Calculated properties

tetragonal germanium(IV) oxide, As_i diffusion, path: the lowest for long-range travel along one line, charge +3 / HSE06 (remark: a rival form or path lies close; not checked against measurements) / lowest principal value of the saddle's elastic dipole less the ground state's orientation average (positive if it expands the crystal): -19.9 eV / middle principal value of the saddle's elastic dipole less the ground state's orientation average (positive if it expands the crystal): 1.0 eV / highest principal value of the saddle's elastic dipole less the ground state's orientation average (positive if it expands the crystal): 17.4 eV
ordered Hf0.5Zr0.5O2 (space group No. 7), B_i diffusion, an ordered alloy, path: the lowest for long-range travel along one line, charge -1 / PBEsol (remark: a rival form or path lies close; not checked against measurements) / lowest principal value of the saddle's elastic dipole less the ground state's orientation average (positive if it expands the crystal): -2.8 eV / middle principal value of the saddle's elastic dipole less the ground state's orientation average (positive if it expands the crystal): -0.8 eV / highest principal value of the saddle's elastic dipole less the ground state's orientation average (positive if it expands the crystal): 13.3 eV
fcc Ir (space group Fm-3m), Mn migration by the vacancy mechanism, path: the lowest for long-range travel, on Ir's site, paired with a vacancy of Ir / PBEsol (remark: a rival form or path lies close; this method missed its lab check) / lowest principal value of the saddle's elastic dipole less the ground state's orientation average (positive if it expands the crystal): -2.0 eV / middle principal value of the saddle's elastic dipole less the ground state's orientation average (positive if it expands the crystal): 2.8 eV / highest principal value of the saddle's elastic dipole less the ground state's orientation average (positive if it expands the crystal): 14.5 eV
wurtzite beryllium monoxide, O-vacancy-assisted migration of O-site C, path: the lowest for long-range travel within one plane, charge 0 / HSE06 (remark: a rival form or path lies close; not checked against measurements) / lowest principal value of the saddle's elastic dipole less the ground state's orientation average (positive if it expands the crystal): -5.7 eV / middle principal value of the saddle's elastic dipole less the ground state's orientation average (positive if it expands the crystal): 8.9 eV / highest principal value of the saddle's elastic dipole less the ground state's orientation average (positive if it expands the crystal): 13.6 eV
wolfram (space group No. 229), O_i diffusion, path: the lowest for long-range travel / RPBE (remark: the same calculation in PBEsol missed its lab check) / lowest principal value of the saddle's elastic dipole less the ground state's orientation average (positive if it expands the crystal): -8.8 eV / middle principal value of the saddle's elastic dipole less the ground state's orientation average (positive if it expands the crystal): -1.6 eV / highest principal value of the saddle's elastic dipole less the ground state's orientation average (positive if it expands the crystal): 7.8 eV
hcp elemental ruthenium, Ru-vacancy-assisted migration of Ru-site Ta, path: the lowest for long-range travel / RPBE (remark: a rival form or path lies close; the same calculation in PBEsol missed its lab check) / lowest principal value of the saddle's elastic dipole less the ground state's orientation average (positive if it expands the crystal): 0.8 eV / middle principal value of the saddle's elastic dipole less the ground state's orientation average (positive if it expands the crystal): 6.1 eV / highest principal value of the saddle's elastic dipole less the ground state's orientation average (positive if it expands the crystal): 10.1 eV
Ag (space group Fm-3m), Ag migration by the vacancy mechanism, path: a nearest-neighbour hop / RPBE (remark: the same calculation in PBEsol missed its lab check) / lowest principal value of the saddle's elastic dipole less the ground state's orientation average (positive if it expands the crystal): 0.0 eV / middle principal value of the saddle's elastic dipole less the ground state's orientation average (positive if it expands the crystal): 0.6 eV / highest principal value of the saddle's elastic dipole less the ground state's orientation average (positive if it expands the crystal): 4.5 eV
zinc-blende gallium monophosphide, H_i diffusion, path: the lowest for long-range travel, charge +1 / PBEsol (remark: not checked against measurements) / lowest principal value of the saddle's elastic dipole less the ground state's orientation average (positive if it expands the crystal): -6.8 eV / middle principal value of the saddle's elastic dipole less the ground state's orientation average (positive if it expands the crystal): -1.9 eV / highest principal value of the saddle's elastic dipole less the ground state's orientation average (positive if it expands the crystal): -1.6 eV